First-principles data

compound	case	theory	remark	result
gaseous Ta(CH2Ph)Cl4	name: (benzyl)tetrachlorotantalum	B2GP-PLYP-D3(BJ)//ωB97X-D3(BJ)	not checked against measurements	vertical ionization energy 8.89 eV; adiabatic ionization energy 8.22 eV; vertical electron affinity 1.83 eV; adiabatic electron affinity 2.10 eV; anion vertical detachment energy 2.31 eV
gaseous c-C3F6O	name: hexafluoropropylene oxide	B2GP-PLYP-D3(BJ)//ωB97X-D3(BJ)	-	vertical ionization energy 12.84 eV
gaseous AlH3(PH3)	name: trihydrido(phosphine)aluminium	PBE0-D3(BJ)//ωB97X-D3(BJ)	not checked against measurements	vertical ionization energy 10.03 eV; adiabatic ionization energy 8.88 eV; adiabatic electron affinity (the anion is in loosely held pieces) 0.21 eV; anion vertical detachment energy (the anion is in loosely held pieces) 2.77 eV
gaseous GaFBr	name: bromofluorogallium	ωB97M-V//ωB97X-D3(BJ)	not checked against measurements	vertical ionization energy 9.53 eV; adiabatic ionization energy 8.43 eV; vertical electron affinity 2.48 eV; adiabatic electron affinity 3.08 eV; anion vertical detachment energy 3.56 eV
gaseous GeMe	name: methylgermanium	ωB97M-V//ωB97X-D3(BJ)	not checked against measurements	vertical ionization energy 6.97 eV; adiabatic ionization energy 6.90 eV; vertical electron affinity 0.65 eV; adiabatic electron affinity 0.71 eV; anion vertical detachment energy 0.76 eV
gaseous AlEtCl2	name: dichloro(ethyl)aluminium	PBE0-D3(BJ)//ωB97X-D3(BJ)	-	vertical ionization energy 10.28 eV; adiabatic ionization energy 9.37 eV
gaseous SnF2(NH2)	name: amidodifluorotin	ωB97M-V//ωB97X-D3(BJ)	not checked against measurements	vertical ionization energy 9.67 eV; vertical electron affinity 2.59 eV; adiabatic electron affinity 3.24 eV; anion vertical detachment energy 3.79 eV
gaseous Ta(SH)	name: (sulfanyl)tantalum	CCSD(T)//ωB97X-D3(BJ)	not checked against measurements; a ground state's spin is unsure	vertical ionization energy 7.24 eV; adiabatic ionization energy 7.22 eV; vertical electron affinity 0.98 eV; adiabatic electron affinity 1.07 eV
gaseous AlH2	name: aluminium dihydride	ωB97M-V//ωB97X-D3(BJ)	not checked against measurements	vertical ionization energy 7.75 eV; vertical electron affinity 0.75 eV; adiabatic electron affinity 1.11 eV; anion vertical detachment energy 1.38 eV
gaseous Ga(NMe2)3	name: tris(dimethylamido)gallium	ωB97M-V//ωB97X-D3(BJ)	-	vertical ionization energy 7.72 eV
gaseous Mg(OH)(OMe)	name: hydroxo(methoxo)magnesium	B2GP-PLYP-D3(BJ)//ωB97X-D3(BJ)	not checked against measurements	vertical ionization energy 9.79 eV; adiabatic ionization energy 9.33 eV; adiabatic electron affinity 0.31 eV; anion vertical detachment energy 0.92 eV
gaseous Sn(NH2)4	name: tetraamidotin	PBE0-D3(BJ)//ωB97X-D3(BJ)	not checked against measurements	vertical ionization energy 8.69 eV; adiabatic ionization energy 8.27 eV; adiabatic electron affinity 0.09 eV; anion vertical detachment energy 1.39 eV
gaseous MgEt2	name: diethylmagnesium	ωB97M-V//ωB97X-D3(BJ)	not checked against measurements	vertical ionization energy 8.06 eV; adiabatic ionization energy 7.59 eV; adiabatic electron affinity 0.04 eV; anion vertical detachment energy 0.46 eV
gaseous Ni(CO)2(thf)	name: dicarbonyl(tetrahydrofuran)nickel	PBE0-D3(BJ)//ωB97X-D3(BJ)	not checked against measurements; the double hybrid and the other functionals disagree	vertical ionization energy 6.94 eV; adiabatic ionization energy 6.34 eV; adiabatic electron affinity (the anion is in loosely held pieces) 0.25 eV; anion vertical detachment energy (the anion is in loosely held pieces) 1.08 eV
gaseous Ta(SH)2	name: bis(sulfanyl)tantalum	ωB97M-V//ωB97X-D3(BJ)	not checked against measurements; a ground state's spin is unsure	vertical ionization energy 7.58 eV; vertical electron affinity 1.13 eV; adiabatic electron affinity 1.30 eV; anion vertical detachment energy 1.68 eV
gaseous CH2FCH2	name: 2-fluoroethyl radical	PBE0-D3(BJ)//ωB97X-D3(BJ)	not checked against measurements	vertical ionization energy 9.27 eV; adiabatic ionization energy (the cation is rearranged) 7.72 eV; vertical electron affinity -0.05 eV; adiabatic electron affinity (the anion is in loosely held pieces) 1.58 eV; anion vertical detachment energy (the anion is in loosely held pieces) 3.65 eV
gaseous Hf(NEt2)3	name: tris(diethylamido)hafnium	r2SCAN-D4//ωB97X-D3(BJ)	not checked against measurements	vertical ionization energy 5.19 eV; adiabatic ionization energy (the cation is rearranged) 4.62 eV
gaseous SiCl2(C2H4)	name: dichloro(ethylene)silicon	ωB97M-V//ωB97X-D3(BJ)	not checked against measurements	vertical ionization energy 9.48 eV; adiabatic ionization energy 8.52 eV; adiabatic electron affinity (the anion is rearranged) 0.66 eV
gaseous Ir(EtCp)(CO)2	name: dicarbonyl(ethylcyclopentadienyl)iridium	B2GP-PLYP-D3(BJ)//ωB97X-D3(BJ)	not checked against measurements	vertical ionization energy 7.50 eV; adiabatic ionization energy 7.33 eV; adiabatic electron affinity 0.29 eV; anion vertical detachment energy 1.16 eV
gaseous Al(MeCp)	name: (methylcyclopentadienyl)aluminium	CCSD(T)//ωB97X-D3(BJ)	not checked against measurements	vertical ionization energy 7.84 eV; adiabatic ionization energy 7.51 eV
gaseous In(CH2SiMe3)Cl2	name: dichloro(trimethylsilylmethyl)indium	ωB97M-V//ωB97X-D3(BJ)	not checked against measurements	vertical ionization energy 9.95 eV; adiabatic ionization energy 9.16 eV; vertical electron affinity 0.17 eV; adiabatic electron affinity 1.72 eV; anion vertical detachment energy 2.70 eV
gaseous RuCpCl	name: chloro(cyclopentadienyl)ruthenium	r2SCAN-D4//ωB97X-D3(BJ)	not checked against measurements	vertical ionization energy 7.71 eV; adiabatic ionization energy 7.56 eV; vertical electron affinity 0.50 eV
gaseous Pd(hfac)2	name: bis(hexafluoroacetylacetonato)palladium	r2SCAN-D4//ωB97X-D3(BJ)	not checked against measurements	vertical ionization energy 8.99 eV; adiabatic ionization energy 9.04 eV; adiabatic electron affinity 2.48 eV; anion vertical detachment energy 3.55 eV
gaseous Hf(NEt2)	name: (diethylamido)hafnium	r2SCAN-D4//ωB97X-D3(BJ)	not checked against measurements	vertical ionization energy 5.85 eV; adiabatic ionization energy 5.70 eV